Calculated properties

r²SCAN run on A15 Cr₃Rh, Y substituting for Cr (Y_Cr), 1 in 24 (remark: doubtful: the cells may differ in a second way, such as a distortion that only some of them made, so their differences needn't come from the stated change) finished: substitution energy = -4.72 eV
r2SCAN+rVV10 run on Sc₄In₃N₇ [Imm2], Sn substituting for In (Sn_In) (site 3 of 3), 1 in 6 finished: substitution energy = 0.99 eV
MACE-MPA-0 (machine-learned potential) run on YNi₂Al₃ [P6/mmm], Si substituting for Al (Si_Al) (site 1 of 2), 1 in 18 finished: substitution energy = -0.02 eV
PET-MAD-S 1.6 (machine-learned potential) run on ScAgSe₂ [R3m], S substituting for Se (S_Se) (6-fold site), 1 in 14 finished: substitution energy = -0.30 eV
MACE-MPA-0+D3(BJ) (machine-learned potential) run on AgZn₂AlS₄ [I4̄2m], Au substituting for Zn (Au_Zn), 1 in 8 finished: substitution energy = 2.26 eV
HSE run on Hf₃Zr₃CN₃ [Cm], Bi substituting for Hf (Bi_Hf) (next to 3 N), 1 in 9 finished: substitution energy = 2.31 eV
SG4 run on Ta₂Nb₂TiC₅ [R3m], Zr substituting for Nb (Zr_Nb) (site 2 of 2), 1 in 8 (remark: doubtful: it includes the strain energy of another functional's geometry) finished: substitution energy = -0.42 eV
r2SCAN+rVV10 run on TaPd [P4/nmm], Mn substituting for Pd (Mn_Pd), 1 in 16 finished: substitution energy = 1.56 eV
GGA-PBEsol run on monoclinic Ba₂BiTaO₆, As substituting for Bi (As_Bi), 1 in 4 finished: substitution energy = -0.04 eV
r2SCAN+SOC run on TaCuGa₂ [P4/mmm], Nb substituting for Ta (Nb_Ta), 1 in 8 (remark: doubtful: it includes the strain energy of another functional's geometry) finished: substitution energy = -0.50 eV
LDA run on ordered ZnSnP₀.₅Sb₁.₅ [C2], In substituting for Zn (In_Zn), 1 in 8 (remark: doubtful: it includes the strain energy of another functional's geometry) finished: substitution energy = 0.42 eV
HSE run on ZrTiMoIr [F4̄3m], Mn substituting for Ti (Mn_Ti), 1 in 8 finished: substitution energy = 1.39 eV
LDA run on face-centered cubic palladium, Re substitutional (Re_Pd), 1 in 27 (remark: doubtful: it includes the strain energy of another functional's geometry) finished: substitution energy = -0.29 eV
BLYP+D3(BJ) run on Ag4Cl3Br [I-42m], Te substituting for Cl (site 2 of 2), 1 in 12 (remark: doubtful: it includes the strain energy of another functional's geometry) finished: substitution energy = 2.14 eV
SevenNet-l3i5 (machine-learned potential) run on Ca₃Au₈Si₃ [P1̄], Cu substituting for Au (Cu_Au) (site 4 of 4), 1 in 16 finished: substitution energy = 0.28 eV
LDA run on MgScRhZn [F4̄3m], Pd substituting for Rh (Pd_Rh), 1 in 8 (remark: doubtful: it includes the strain energy of another functional's geometry) finished: substitution energy = -0.27 eV